Computed values

* Na2Te (P4/nmm): DD-r²SCANH calculated band gap 3.2 eV
* SnTiO3 (P21/m): TASK (remark: doubtful) average electron effective mass 2.72 m0